{"compound": "CuAu-ordered Ga2PAs", "method": "GFN1-xTB (tight binding)", "cell volume per atom [Å3/atom]": 23}
{"compound": "hexagonal La2O3", "system": "uniaxially strained by -1% along [1-100]", "method": "r²SCAN+D3(BJ)-ATM", "remark": "doubtful", "mh* (harmonic average over directions) [mₑ]": 1.671}
{"compound": "B2 KI", "system": "+2.4% isotropic strain within the (110) plane", "method": "LDA", "calculated smallest valence-to-conduction band gap at the same k-point [eV]": 3.302, "measured": "unstrained KI (rock salt, Fm-3m): band gap = 6.34 eV (mostly low-temperature values)"}
{"compound": "tetragonal Hf3ZrO8", "space_group": "P-4m2", "system": "+1.5% (100) biaxial strain, out-of-plane dimension fixed", "method": "PBEsol", "effective mass of electrons [mₑ]": 0.98}
{"compound": "tetragonal Ba3Mo2O7", "space_group": "I4/mmm", "system": "-2% isotropic strain within the (110) plane", "method": "vdW-DF-cx", "DOS within ~0.4 eV of EF [states/eV per atom]": 0.359, "strain-induced change in total energy [meV atom⁻¹]": 10.53, "average of the two in-plane principal stresses (tension taken as positive) [GPa]": -6.129}
{"compound": "cubic Rb2AgInBr6", "space_group": "Fm-3m", "system": "-2.4% isotropic strain within the (001) plane", "method": "PBEsol", "cell volume per atom [Å3/atom]": 31}
{"compound": "CdIn2Se2Te2", "space_group": "C2", "system": "-1.5% uniaxial strain along [100]", "method": "PBE", "cell volume per atom [Å3/atom]": 33}
{"compound": "monoclinic Hf2TiVO8", "space_group": "P2", "system": "uniaxially strained by -1.2% along [010]", "method": "PBEsol", "remark": "doubtful", "DOS within ~0.4 eV of EF [states/eV per atom]": 0.275, "spin polarization ratio near the Fermi energy [%]": 97.03}